Simulation summary

Crystal, Symmetry, System, Method, Adsorption energy of H by HSE06+D4 [eV], Adsorption energy of OH by HSE06+D4 [eV], Adsorption energy of H less that of OH by HSE06+D4 [eV]
HfTi4N4, I4/m, (001) surface, the study of adsorption in HSE06+D4 (starting from r2SCAN's structures), -0.64, -1.67, 1.03